At the SCAN level, a neutral selenium antisite on the sulfur site (Se_S) in trigonal ordered PbS0.5Se0.5 (P3m1) (36-atom supercell, referenced to the pure elements) (remark: doubtful: it includes the strain energy of another functional's geometry) shows a formation enthalpy of 0.03 eV.